1. germanium in Fd3̄m, under (001)[110] shear, all other stress components relaxed: r2SCAN separation of the neighboring germanium atoms pulled apart most when sheared to 0% strain 2.460 angstrom, separation of the neighboring germanium atoms pulled apart most when sheared to 1.4% strain 2.468 angstrom, separation of the neighboring germanium atoms pulled apart most when sheared to 3.5% strain 2.481 angstrom, separation of the neighboring germanium atoms pulled apart most when sheared to 7% strain 2.505 angstrom, separation of the neighboring germanium atoms pulled apart most when sheared to 10.5% strain 2.530 angstrom, separation of the neighboring germanium atoms pulled apart most when sheared to 14% strain 2.554 angstrom